Computed values

Within r2SCAN+rVV10, orthorhombic InAg2SiTe4 [Fmm2] is found to have a width of the photon-energy range with hyperbolic dispersion of 0.78 eV and an average interband dielectric loss factor ε″ over the 800–2500 nm band of 1.8.